First-principles data

CdAs2 (I4122), -2.25% uniaxial strain along [110] by DD-r2SCANH -> theoretical band gap 0.88 eV [experiment: unstrained CdAs2 (tetragonal, I4122): band gap = 1.0 eV]
indium lead antimonide InPbSb (P3m1, no. 156) by PBEsol -> volume 29.8 Å³ per atom